First-principles data

hydrogenated amorphous silicon, with 10% H (modelled as H12Si108), reaction Si-Si + H2S → Si-SH + H-Si of one molecule with one Si-Si bond, at one 2.39 Å bond picked for a low transition state, with the attacked Si bonded to 4 Si, and the leaving Si to 4 Si at angles of 94°, 120° and 124° to the bond by r²SCAN+rVV10 (remark: not checked against measurements; a learned potential made the glass; some cells of the glass have a lower form) -> pre-reactive complex energy relative to the separated reactants (free molecule and empty glass) 0.01 eV
Si-rich hydrogenated amorphous silicon nitride (a-SiN:H, 13 at.% H, Si₅₂N₅₆H₁₆ supercell), reaction Si-N + HCl → Si-Cl + H-N of one molecule with one Si-N bond, for cleavage of one 1.78 Å bond selected for a low saddle-point energy, between the attacked Si (bonded to 3 N, 1 Si) and the leaving N (bonded to 3 Si, at 103° and 113° to the bond) by rev-vdW-DF2 on r²SCAN+rVV10 geometries (remark: not checked against measurements; the glass is a bond-switching model) -> pre-reactive complex energy relative to the separated reactants (free molecule and empty glass) -0.38 eV